DFT results

r²SCAN+rVV10 predicts that an m-Hf₀.₅Zr₀.₅O₂ (011) slab in vacuum (P21/c, 8 cation layers) (alternating planes of hafnium and zirconium, uptake of 1 NH₃ per 38 Å² cell on each face) (remark: not checked against measurements; sensitive to the arrangement of H) has a mean bond length of NH₂ with 2 nearest-neighbour cations at the face of lower vacuum energy of 2.31 Å, a mean QTAIM charge of NH₂ bonded to 2 cations at the surface with the lower vacuum energy level of -0.60 e, a ⟨dM–O⟩ for μ_3-O at the lower-E_vac surface of 2.11 Å, an average Bader charge of 3-fold cation-coordinated oxygen at the lower-vacuum-level surface of -1.32 e, an average bond length of OH bonded to 1 cation on the surface with the lower vacuum level of 1.96 Å and an average Bader charge of OH bonded to 1 cation on the surface with the lower vacuum level of -0.66 e.